a-InGaZnO4 at a low density of 5.24 g/cm³, O atom (bonded to 2 Ga and 1 Zn; 2.60 Å from the defect) at interstitial H (charge -1; as H on metal; nearest metals Ga at 1.6 Å, Zn at 1.8 Å, Ga at 3.0 Å, Zn at 3.2 Å and Ga at 3.3 Å) by LAK on r2SCAN geometries (remark: such values missed their lab check; a learned potential made the glass; usually not the lowest form at this charge) => ¹⁷O quadrupole coupling C_Q (eQV_zz/h) -3.78 MHz